Computed values

a-SiO2 slab with 4.1 surface OH per nm², reaction O-H* + Ru(EtCp)(NC4H4) → O-Ru(EtCp)* + pyrrole (Ru(EtCp)(NC4H4) = (ethylcyclopentadienyl)(pyrrolyl)ruthenium) at a full inhibitor layer of acetic acid (bound by AcOH + OH* → C2H3O2* + H2O; 3.4 per nm²), 1.45 nm² surface unit cell by HSE06-D3(BJ)//r2SCAN+rVV10 (remark: not checked against measurements; from a constrained structure, not a true saddle; one patch of a glass that a learned potential made; the slab has a lower form) -> ΔE‡ relative to the separated reactants 1.87 eV, activation energy E_a referenced to the adsorbed state 2.63 eV, ΔE_TS = E_TS(with inhibitor) − E_TS(without inhibitor), best site on each surface 2.27 eV